Computed values

Q: What does BEEF-vdW on rev-vdW-DF2 geometries give for an ordered monolayer of the carboxylic acid C13H26O2 (R-COOH → RCOO* + ½ H2, R = dodecyl) on bare WC(0001), ending in W (areal density 4.55 nm⁻², 1-molecule supercell) (remark: this kind of calculation missed its lab check; such changes were mostly too negative; a carboxylate has bent over, and binds through its carbon too)?
A: The change in work function on coating is -0.48 eV.